DFT results

crystal; space group; case; method; remark; isotropic ¹⁷O HFCC [MHz]; A_dip(¹⁷O) (A∥ = A_iso + 2A_dip) [MHz]; ¹⁷O quadrupole coupling constant [MHz]; Voronoi atomic spin population ρ [electrons]
HfO2; Pca21; Mg on Hf's site next to interstitial H, charge 0, spin 1/2, about C1 symmetry, nucleus: O with 3 Hf at 2.05 to 2.15 Å, 2.76 Å from the atom with the most spin; PBEsol on HSE06 geometries; "this charge is never the stable one; the electron may be partly the host's own"; -4.05; -4.95; 2.00; 0.029